Computed values

At the DFT-r2SCAN level, orthorhombic sodium chromate(VI) [Cmcm] shows a ρ<sub>calc</sub> of 2.84 g/cm3, a decomposition energy ΔE<sub>d</sub> (compound minus competing phases) of -134 meV atom⁻¹ and a cohesion energy of 4.49 eV per atom. In experiments on Na2CrO4 (Cmcm), the density is 2.72 g/cm³ and the cohesive energy is 2950.1 kJ/mol (298 K).
At the r2SCAN+U level, orthorhombic Cs<sub>2</sub>NiFeO<sub>4</sub> [Cmc2<sub>1</sub>] shows an atomic volume of 19 A^3/atom.
According to DFT-r2SCAN, orthorhombic Sc<sub>2</sub>PdPt<sub>2</sub> [Ama2] has a total magnetic moment per atom of 0.0 μ_B/atom.
According to DFT-r2SCAN, strontiohurlbutite (SrBe<sub>2</sub>(PO<sub>4</sub>)<sub>2</sub>) has a ρ<sub>calc</sub> of 3.24 g/cm3, a decomposition energy ΔE<sub>d</sub> (compound minus competing phases) of -65 meV atom⁻¹ and a cohesion energy of 5.92 eV per atom. Experiment gives it a density of 3.244 g/cm³ (strontiohurlbutite, calculated from X-ray cell, X-ray diffraction).
According to DFT-PBE, hexagonal SrRu<sub>6</sub>AlAs<sub>3</sub> [P-6m2] has a ρ<sub>calc</sub> of 8.95 g/cm3, a cohesion energy of 5.23 eV per atom and a DOS at the Fermi level of 1.02 per eV per atom.
At the DFT-PBE level, tetragonal CsFeO<sub>2</sub> [I-42d] shows an enthalpy of formation of -1.5 eV per atom.
At the DFT-r2SCAN level, tetragonal LuRu<sub>2</sub>P<sub>2</sub> [I4/mmm] shows a ρ<sub>calc</sub> of 9.64 g/cm3, a decomposition energy ΔE<sub>d</sub> (compound minus competing phases) of -11 meV atom⁻¹, a cohesion energy of 5.82 eV per atom and a DOS at the Fermi level of 0.35 per eV per atom.
According to DFT-PBE, tetragonal Li<sub>5</sub>BrCl<sub>4</sub> [I4/m] has an enthalpy of formation of -1.8 eV per atom.
At the r2SCAN+rVV10 level, rhombohedral Na<sub>3</sub>CuF<sub>4</sub> [R3m] shows a ρ<sub>calc</sub> of 3.49 g/cm3 and a cohesion energy of 3.89 eV per atom.
At the r2SCAN0 level, Fr2KLaCl6 [R-3] shows a theoretical band-gap energy of 7.4 eV.
According to the learned potential PET-OMATPES (at r2SCAN's structures), trigonal UBe<sub>2</sub>C<sub>2</sub> [P-3m1] has a formation energy predicted by a machine-learning potential of -0.235 eV per atom, a MLIP energy relative to the mixture or to the other trial of 56 meV atom⁻¹ and a MLIP pressure at the DFT cell of -3 GPa.
At the r2SCAN+rVV10 level, tetragonal Cs<sub>2</sub>AuI<sub>7</sub> [I4/mmm] shows a ρ<sub>calc</sub> of 4.89 g/cm3 and a cohesion energy of 2.32 eV per atom.
According to DFT-r2SCAN, cubic RbTlCl<sub>2</sub> [Fm-3m] has a total magnetic moment per atom of 0.0 μ_B/atom.
At the r2SCAN+rVV10 level, RbTaOF4 [C2/m] shows a total magnetic moment per atom of 0.0 μ_B/atom.
At the DFT-HSE06 level, hexagonal TmBS<sub>3</sub> [P6<sub>3</sub>/m] (remark: 4f levels left out) shows a theoretical band-gap energy of 3.0 eV.
At the DFT-r2SCAN level, AgCs2F6Ga [R-3m] shows an atomic volume of 18 A^3/atom.
At the DFT-PBE level, hexagonal ZrNiAl [P-62m] shows a compression modulus of 138 GPa.
At the DFT-r2SCAN level, Sr2LaVO6 [Cmc21] shows an enthalpy of formation of -3.2 eV per atom.
At the r2SCAN+rVV10 level, KCaYSe3 [P21/m] shows an atomic volume of 28 A^3/atom.
According to DFT-HSE06, orthorhombic arsenious oxide [Fdd2] has a theoretical band-gap energy of 4.6 eV. In the lab, As2O3 (monoclinic, P21/c) shows a band gap of 4.0 eV.
According to r2SCAN+rVV10, rhombohedral KLaSe<sub>2</sub> [R-3m] has a ρ<sub>calc</sub> of 4.38 g/cm3, a decomposition energy ΔE<sub>d</sub> (compound minus competing phases) of -104 meV atom⁻¹ and a cohesion energy of 4.74 eV per atom.
According to DFT-PBE, hexagonal Ho<sub>5</sub>Tl<sub>3</sub> [P6<sub>3</sub>/mcm] has an atomic volume of 29 A^3/atom.
According to r2SCAN+U, orthorhombic Mn<sub>2</sub>F<sub>5</sub> [Cmmm] has a ρ<sub>calc</sub> of 3.31 g/cm3, a decomposition energy ΔE<sub>d</sub> (compound minus competing phases) of 17 meV atom⁻¹ and a DOS at the Fermi level of 0.12 per eV per atom. Experiment gives Mn2F5 (phase not stated) a density of 3.93 g/cm³ (powder, X-ray density from the cell, X-ray diffraction).
According to r2SCAN+U, trirutile LiNiFeF<sub>6</sub> [P4<sub>2</sub>nm] (element: Li) has an E<sub>hull</sub> after complete Li extraction of 47 meV atom⁻¹.